First-principles data

When a neutral sodium antisite on the nickel site in Na2NiO2 (P-3m1) (35-site supercell) is calculated with GGA-PBEsol, the average nearest-neighbor outward relaxation at the defect site is 0.230 Å and the maximum host-atom displacement is 0.233 Å.
When the (100) surface of RuCuAl4 (P4/nmm) (10.3 Å film) is calculated with SevenNet-0 (machine-learned potential), the E_surf is 1.11 J/m².
When the (11-20) surface of CdNiSe2 (R3m) (8.2 Å film) is calculated with GGA-PBE, the net spin moment is 0.07 μ_B/atom.
When B2 ruthenium aluminide is calculated with LDA, the density of electronic states g(E) within roughly 0.4 eV on either side of the Fermi level is 0.732 states/eV per atom.